an O vacancy near the interface of SiO2 on Si(111), 2.5 Å into the amorphous SiO2 from interface 2, at a site bonded to 2 Si by HISS (remark: one site in one model; a lower state of another sort isn't counted; the same calculation in HSE06 missed its lab check) -> disproportionation energy U_eff for 2 D^q → D^(q+1) + D^(q−1), q = +1 -3.43 eV
a-Al2O3/a-SiO2 interface with a nearby oxygen vacancy, 0.1 Å deep in the a-SiO2 layer measured from interface 2, bonded to 1 Al and 1 Si by r2SCAN meta-GGA (remark: one site in one model; a nearby site is lower; a lower state of another sort isn't counted; includes a wider rearrangement of the stack; not converged with the cell's size; the same calculation in HSE06 missed its lab check) -> disproportionation energy U_eff for 2 D^q → D^(q+1) + D^(q−1), q = +1 -0.46 eV
Ga vacancy near the interface of Al2O3 on GaN(0001), 6.1 Å into the GaN from interface 1 (Ga-face (0001) GaN against Al2O3), site bonded to 4 N by r2SCAN meta-GGA (remark: one site in one model; the same calculation in HSE06 missed its lab check) -> disproportionation energy U_eff for 2 D^q → D^(q+1) + D^(q−1), q = -1 0.37 eV
molecular O2 at an interstitial site in a-In-Ga-O (In:Ga atomic ratio 2:1), at a site beside a void where it rests at charge 0 as a triplet O2 molecule, with O bonded to In at 2.40 Å, and O bonded to In at 2.63 Å by r2SCAN meta-GGA (remark: a learned potential made the glass; not checked against measurements, and a related check on crystals missed; one site in one model) -> effective correlation energy U_eff 0.77 eV
N on O's site in amorphous InGaZnO4 (cooled at 270 K/ps), at an O site originally bonded to Zn at 2.00 Å, Zn at 2.00 Å, In at 2.09 Å, Ga at 2.26 Å by HISS (remark: a learned potential made the glass; not checked against measurements, and a related check on crystals missed; a single hole may be bound too weakly; one site in one model; includes a lasting rearrangement of the glass) -> effective correlation energy U_eff 0.32 eV
interstitial O in non-crystalline In-Zn oxide of metal ratio In:Zn = 5:1, at a site where it rests at charge 0 as a peroxide ion, with O bonded to In at 2.19 Å, In at 2.26 Å, In at 2.37 Å, and O bonded to In at 2.18 Å, Zn at 2.20 Å, In at 2.23 Å by HSE06 (relaxed in HSE06) (remark: a learned potential made the glass; not checked against measurements, and a related check on crystals missed; one site in one model; a lower form of another sort isn't counted) -> effective correlation energy U_eff -0.83 eV
interstitial-type O defect near the boundary of non-crystalline SiO2 on non-crystalline InGaZnO4, 2.9 Å into the amorphous InGaZnO4 from interface 2, bonded to 2 O + 1 Zn at charge +2, bonded to 1 In + 1 Si + 2 Zn at charge -2 by HISS (remark: one site in one model; includes a wider rearrangement of the stack; not converged with the cell's size; an unsure charge correction; its depth differs with its charge; the same calculation in HSE06 missed its lab check) -> disproportionation energy U_eff for 2 D^q → D^(q+1) + D^(q−1), q = -1 -0.94 eV
unsaturated bond on a Si atom bonded to three other Si atoms, close to the interface of HfSiO4 on Si(001), 0.6 Å from the bottom HfSiO4/Si(001) interface (interface 2), on the Si side by HSE06 hybrid DFT (remark: one site in one model; this method failed its lab check) -> disproportionation energy U_eff for 2 D^q → D^(q+1) + D^(q−1), q = 0 0.76 eV
interstitial H near the Si3N4/GaN interfaces on both polar faces, interface 2: Si3N4 on N-face GaN(000-1), distance into amorphous Si3N4: 1.8 Å, coordination at charge +1: 1 N, at charge -1: 1 Si by HSE06 hybrid DFT (remark: one site in one model; the H stays a proton, with its electrons on the stack's own atoms; its depth differs with its charge; this method missed its lab check) -> disproportionation energy U_eff for 2 D^q → D^(q+1) + D^(q−1), q = 0 -0.92 eV
nitrogen substituting for oxygen in amorphous indium gallium zinc oxide (In:Ga:Zn = 1:1:4), site: O, original first shell: 3 Zn at 1.91/1.95/1.96 Å + 1 In at 2.18 Å by HISS (remark: a learned potential made the glass; not checked against measurements, and a related check on crystals missed; a single hole may be bound too weakly; one site in one model) -> effective correlation energy U_eff 0.90 eV
interstitial O in amorphous In-Ga-Zn oxide (In:Ga:Zn = 10:1:1), at a site where it rests at charge 0 as a peroxide ion, with O bonded to In at 2.28 Å, In at 2.28 Å, and O bonded to Ga at 1.92 Å, In at 2.23 Å, In at 2.60 Å by HISS (remark: a learned potential made the glass; not checked against measurements, and a related check on crystals missed; a single hole may be bound too weakly; one site in one model; includes a lasting rearrangement of the glass) -> effective correlation energy U_eff -0.41 eV
a-Al2O3/a-InGaZn4O7 interface with a nearby oxygen vacancy, 4-coordinated site (all Zn) in amorphous InGaZn4O7, 2.2 Å away from interface 1 by TASK (remark: one site in one model; a lower structure may be missing; the same calculation in HSE06 missed its lab check) -> disproportionation energy U_eff for 2 D^q → D^(q+1) + D^(q−1), q = +1 -0.60 eV